DFT results

When a Cl-on-C substitution (Cl_C) in C2Mo3N2Ta (P-6m2) (site fraction 1/8) is calculated with DFT (r2SCAN), the cell parameter a is 2.938 Å, the lattice parameter c is 11.46 Å, the mean dopant-site bond length (CN = 6) is 2.375 Å and the relative change in mean atomic volume is 2.942 %.
When Fe4IrAl5 (P4/mmm) is calculated with DFT (PBEsol), the magnetic moment per atom is 0.25 μB/atom.
We ran hybrid DFT (HSE06) on an In4MnRh5(101) slab (P4/mmm) (thickness t = 9.3 Å) and found that its E_vac − E_F is 3.76 eV.
We ran DFT (r2SCAN) on the (11-20) surface of InGa3BP5 (R3m) (5.7 Å film) (remark: doubtful: the cells may differ in a second way, such as a distortion that only some of them made, so their differences needn't come from the stated change) and found that its calculated minimum vertical band gap is 0.513 eV.
We ran DFT (r2SCAN) on a GaNbZr(100) slab (P4/nmm) (thickness t = 3.8 Å) and found that its specific surface energy is 2.13 J m⁻².
We ran DFT (r2SCAN) on a neutral missing Se atom (V_Se) in a sheet of SbSe3Si (calculated in a cell of 30 atoms) (remark: doubtful) and found that its ionization potential (IP) is 5.37 eV.
We ran DFT-LDA on a CdS2Se2Zn3(010) slab (Cm) (thickness t = 9.9 Å) (remark: doubtful: it includes the strain energy of another functional's geometry) and found that its specific surface energy is 0.61 J m⁻².
We ran HSE12 on the (010) surface of Cs2PdBi2 (Cmcm) (7.6 Å film) and found that its calculated band gap E_g is 1.17 eV.
We ran DFT (r2SCAN) on a Sb-on-Ge substitution (Sb_Ge) (site 3 of 3) in Ca2Ge4Pt3Ta (C222) (site fraction 1/12) and found that its density of states within about 0.4 eV of the Fermi energy is 0.392 states/eV per atom.
When CdMgSn8Te10 (P4/m) is calculated with revTPSS (remark: doubtful: it includes the strain energy of another functional's geometry), the formation energy from the elements is -0.37 eV atom⁻¹.
When YPt2B2C (I4/mmm) is calculated with DFT (r2SCAN), the density of states within about 0.4 eV of the Fermi energy is 0.294 states/eV per atom.
When a SSe2Te2Zn5(100) slab (I-4m2) (thickness t = 8.2 Å) is calculated with PET-OMAD-S (machine-learned potential), the specific surface energy is 0.34 J m⁻².